In the lab, BN (cubic, F-43m) shows an electron affinity of -0.3 eV. With DFT (LDA), we obtain for a sheet of BN in P-6m2 (3 layers) an electron affinity (EA) of 1.8 eV. As measured, bulk TaGe2 (C40, P6222) has a band gap of 0 eV (a metal, no gap). With DFT-r2SCAN, we obtain for the (0001) face of C40 TaGe2 (slab thickness = 9.1 Å) a calculated energy band gap of 0.0 eV. Calculations on the (001) face of orthorhombic BaCuO2 in No. 63 (slab thickness = 6.0 Å) with DFT-r2SCAN yield a surface formation energy of 0.9 J/m2. Calculations on a sheet of ZrSnSe4 in C2/m (2 layers) with PBE+D3(BJ) yield a mean nearest-neighbour distance of 2.696 Å, a height difference Δz between the highest and lowest atoms of 9.355 Å and an average layer-to-layer distance of 6.134 Å. Calculations on a neutral As antisite on the Al site (next to 3 As and 1 Sb) in rhombohedral Al2AsSb in No. 160 (cell size N_atoms = 28) with DFT-PBE yield an average displacement of first-nearest-neighbor atoms away from the defect site of 0.131 Å and a maximum displacement of a host atom from its unrelaxed position of 0.180 Å. Calculations on Hf-site Ti in orthorhombic HfZr3CN3 in No. 47 (site fraction 1/4) with DFT-r2SCAN yield a lattice constant a of 3.246 Å, a cell length b of 4.585 Å, a length of lattice vector c of 6.505 Å, a mean dopant–neighbour distance over the 6 closest atoms of 2.265 Å and a change in average atomic volume of -0.891 %. Calculations on monoclinic GeSi5 in No. 12 with DFT-PBE yield a VRH shear modulus G of 60.03 GPa, a Young's modulus E in the Hill approximation of 145.4 GPa, a Poisson's ratio (Hill) of 0.211, a hardness (Vickers, empirical estimate) of 9.064 GPa, a polycrystalline longitudinal elastic wave velocity v_l of 7.632 km s⁻¹ and a speed of sound (shear waves, polycrystal) of 4.617 km s⁻¹. With DFT-PBEsol, we obtain for the (110) face of B3 TiC (slab thickness = 8.4 Å) an electron affinity (EA) of 3.4 eV. With DFT-PBEsol, we obtain for a neutral B interstitial in ZrSi2 in Cmcm (30-atom cell, Si-rich) an E_f of 2.5 eV. Calculations on tetragonal Ti2HfCN2 in No. 139 with DFT-r2SCAN yield a N(E) within ~0.4 eV of E_F of 0.362 states/eV per atom. With DFT-PBEsol, we obtain for the (100) surface of Mn2Sb in P4/nmm (7.7 Å film) (remark: not the ground state; doubtful: the cells may differ in a second way, such as a distortion that only some of them made, so their differences needn't come from the stated change) a surface formation energy of 1.4 J/m2. With DFT-PBE, we obtain for the (010) face of monoclinic Sn2Ge4Se3Te3 in No. 8 (slab thickness = 12.5 Å) a VBM depth below vacuum of 4.5 eV. Calculations on a sheet of PtSSe in P-3m1 (3 layers) with PBE+D3(BJ) yield a cleavage energy of 0.6 J/m2. Calculations on the (100) face of orthorhombic TiW2 in No. 69 (slab thickness = 7.8 Å) with DFT-PBEsol yield a N(E) within ~0.2 eV of E_F of 0.967 states/eV per atom. Calculations on the (001) surface of rock-salt YBi in Fm-3m (12.5 Å film) with DFT-r2SCAN (remark: doubtful: it includes the strain energy of another functional's geometry) yield a surface formation energy of 0.5 J/m2. Calculations on CsKAgSbCl6 in F-43m with revPBE+D3(BJ) yield a formation enthalpy of -1.5 eV per atom.